Simulation summary

LiCrS2 (space group C2/m), -0.8% (001) biaxial strain / DFT (PBEsol) / net magnetic moment 0.0 μB/atom